HSE06@PBE run on trigermanium tetranitride (Ge3N4) (Fd-3m, no. 227), constrained to the Si3N4 lattice finished: calculated lowest direct band-gap energy E_dir = 4.189 eV
PET-MAD-S 1.6 (machine-learned potential) run on AuAgTe4 (P2/c) finished: heat of formation = -0.08 eV atom⁻¹